La4SbTeS2 [Imma] / r2SCAN+rVV10 / wavelength (dip in reflectance) 640 nm / reflectance (dip in reflectance) 20 %
tetragonal CsAgO [I4/mmm] / r2SCAN+rVV10 / bulk over shear modulus 2.71 / longitudinal sound speed 2.71 km/s / transverse sound speed 1.35 km/s / mean sound speed 1.51 km/s / Debye temperature 151 K / minimum lattice thermal conductivity 0.34 W/(m K)
monoclinic CsRb2Na3I6 [C2/m] / r2SCAN+rVV10 / field gradient Vzz (Cs) -5.36 ×10²¹ V/m² / field gradient's asymmetry (Cs) 0.29 / quadrupole coupling size (Cs) 0.445 MHz / highest NQR line (Cs) 0.094 MHz / field gradient Vzz (Rb) -2.35 ×10²¹ V/m² / field gradient's asymmetry (Rb) 0.14
tetragonal Sr2Pd7ZnP3 [I-4m2] / r²SCAN / interband ε2 (3 eV) 9.4 / interband ε2 (5 eV) 5.2
tetragonal Sr2YbAsCl3 [P4/mmm] / r2SCAN+rVV10 / volume 29.8 Å³ per atom
Hf4Ir3Zn [I4/mmm] / r²SCAN / bulk modulus 163 GPa
tetragonal NbZn [P4/mmm] / r²SCAN / states at the Fermi level 0.43 per eV per atom
orthorhombic Sr8Pt2Au3 [Cmmm] / r²SCAN / unscreened plasma energy of free electrons 2.27 eV / least unscreened plasma energy over polarisations 2.12 eV / lowest plasmon 9.85 eV / plasmonic quality −ε1/ε2 at 633 nm 0.95 / sunlight absorbed by an opaque piece 42 % / daylight through a 10 nm film 53 %
tetragonal Hf2Ni2Rh4C [I4/mmm] / r²SCAN / field gradient Vzz (Hf) -3.82 ×10²¹ V/m² / field gradient's asymmetry (Hf) 0.00 / quadrupole coupling size (Hf) 311 MHz / highest NQR line (Hf) 66.7 MHz / field gradient Vzz (Ni) 2.19 ×10²¹ V/m² / field gradient's asymmetry (Ni) 0.00
C4H11BBrF4N [P21/m] / r2SCAN+rVV10 / hole mass (along b) 1.2 m_e
monoclinic Cs2RbCo(CN)6 [P2_1/c] / r²SCAN / gap slope with pressure 49.6 meV/GPa / calculated gap slope with log volume -0.76 eV / calculated least direct gap slope with log volume -0.76 eV / hydrostatic bulk modulus 15.2 GPa
rhombohedral AcFe3(BO3)4 [R32] / r2SCAN+U / volume 10.5 Å³ per atom
tetragonal CaCo4P2 [P4_2/mnm] / r2SCAN with spin–orbit coupling / magnetic anisotropy constant 1.47 MJ/m³ / magnetic anisotropy energy 0.20 meV per magnetic atom
tetragonal SrCuGaGe2 [I-4m2] / r²SCAN / plasma frequency 3.20 eV / rms Fermi velocity 6.38 ×10⁵ m/s / resistivity times mean free path 33.3 ×10⁻¹⁶ Ω m² / lowest plasma frequency 2.81 eV / highest plasma frequency 3.37 eV / resistivity times mean free path along best axis 30.5 ×10⁻¹⁶ Ω m²
Zn2AuTe3 [Cc] / r2SCAN+rVV10 / resistivity times mean free path along worst axis 40.7 ×10⁻¹⁶ Ω m²
tetragonal ZnBeTe2 [I-42d] / r2SCAN+rVV10 / electron density of states mass 0.72 m_e / effective density of conduction states at 300 K 1.5e+19 per cm³ / distance to the next conduction band 0.05 eV / hole mass 0.46 m_e / hole density of states mass 1.4 m_e / effective density of valence states at 300 K 4e+19 per cm³